Simulation summary

ωB97M-V//PBE0-D3(BJ) predicts that the gas-phase reaction Rh(allyl)(CO)2 + NH3 → Rh(NH2)(CO)2 + propene (remark: not checked against measurements) has a reaction enthalpy at 298 K of 117.5 kJ mol⁻¹, a ΔG$_r$ at 298 K and 1 bar of 106 kJ mol⁻¹, a ΔG$_r$ at 500 K and 1 bar of 98 kJ mol⁻¹ and a ΔG$_r$ at 700 K and 1 bar of 89 kJ mol⁻¹.

CCSD(T)//PBE0-D3(BJ) predicts that the gas-phase reaction Al(CH3CH(CH2)CH3)2Cl → AlCl + CH3CH(CH3)CH2CH2CH(CH3)CH3 (remark: not checked against measurements) has a reaction enthalpy at 298 K of 87.9 kJ mol⁻¹.

r²SCAN+rVV10//PBE0-D3(BJ) predicts that the gas-phase reaction Al(iPr-amd)Cl2 → Al(CH3)Cl2 + CH3CH(CH3)NC(CH3)NCHCH3 (iPr-amd: N,N'-diisopropylacetamidinate) (remark: not checked against measurements) has a reaction enthalpy at 298 K of 292.2 kJ mol⁻¹.

ωB97M(2)//PBE0-D3(BJ) predicts that the gas-phase reaction P(NEtMe)3 + H2O → P(NEtMe)2(OH) + HNEtMe (remark: not checked against measurements) has a reaction enthalpy at 298 K of -16.3 kJ mol⁻¹.

PW6B95-D3(BJ)//ωB97X-D3(BJ) (ωB97X-V for some structures) gives the gas-phase oxygen transfer Ni(PF3)3 + N2O → NiO(PF3)3 + N2 (remark: the same calculation in ωB97M-V missed its lab check on transition metals' reaction enthalpies; a species has a lower, rearranged form; a species is a high-lying triplet, not what would really form) an enthalpy of reaction at 298 K of -23.8 kJ mol⁻¹.

ωB97M(2)//PBE0-D3(BJ) predicts that the gas-phase reaction GaMe2Cl + NH3 → GaMeCl(NH2) + CH4 (remark: not checked against measurements) has a reaction enthalpy at 298 K of -54.1 kJ mol⁻¹.

ωB97M-V//ωB97X-D3(BJ) gives the vapor-phase conversion of TiBr$_4$ to Ti(N(CH$_3$)$_2$)Br$_3$ by protonolysis with HN(CH$_3$)$_2$ (byproduct HBr) (remark: this method missed its lab check on transition metals' reaction enthalpies) an enthalpy of reaction at 298 K of 21.3 kJ mol⁻¹, a Gibbs free energy of reaction at 100 °C and 1 bar of 21.8 kJ mol⁻¹, a Gibbs free energy of reaction at 200 °C and 1 bar of 21.9 kJ mol⁻¹, a Gibbs free energy of reaction at 300 °C and 1 bar of 21.9 kJ mol⁻¹ and a Gibbs free energy of reaction at 400 °C and 1 bar of 21.8 kJ mol⁻¹.

PBE0-D3(BJ) predicts that the gas-phase reaction MgF2 + NH3 → MgF(NH2) + HF (remark: not checked against measurements) has a reaction enthalpy at 298 K of 112.0 kJ mol⁻¹ and a ΔS(298 K, 1 bar) for the reaction of 12 J/(mol K).

PBE0-D3(BJ)//ωB97X-D3(BJ) gives the gas-phase reaction Hf(MeCp)2(CH3)2 + B(OH)(OSiH3)2 → Hf(OB(OSiH3)2)(MeCp)2(CH3) + CH4 (second reactant: a molecular model of boron's hydroxyl; surface modeled: silica) (remark: not checked against measurements) an enthalpy of reaction at 298 K of -191.2 kJ mol⁻¹.

CCSD(T)//PBE0-D3(BJ) predicts that the gas-phase reaction Al(C2H5)2(acac) → AlH(C2H5)(acac) + C2H4 (acac: acetylacetonate) (remark: not checked against measurements) has a reaction enthalpy at 298 K of 117.2 kJ mol⁻¹.

CCSD(T)//ωB97X-D3(BJ) predicts that the insertion reaction InCl$_3$ + SiH$_2$ → In(SiH$_2$Cl)Cl$_2$ in the gas phase has an enthalpy of reaction at 298 K of -245.8 kJ mol⁻¹.

PW6B95-D3(BJ)//ωB97X-D3(BJ) gives the gas-phase ligand exchange Nb(CH3O)5 + SiH2Cl2 → Nb(CH3O)4Cl + SiH2ClOCH3 (remark: not checked against measurements) an enthalpy of reaction at 298 K of -52.5 kJ mol⁻¹.